Simulation summary

## P63/mmc Ti(0001) on Cmcm MgTi2O5(001)
r²SCAN+rVV10 results
shortest interatomic distance across the interface: 2.03 Å
dipole-induced potential shift at the interface: 0.66 eV